First-principles data

orthorhombic ZrTi₃N₂(010) surface (Amm2, #38), 3.5 Å slab; GGA-PBEsol; electronic density of states near the Fermi level (within about 0.2 eV) 0.764 states/eV per atom
Ti3Ga (Pm-3m), (111) surface, 11.5 Å film; DFT-LDA; electronic density of states near the Fermi level (within about 0.2 eV) 1.519 states/eV per atom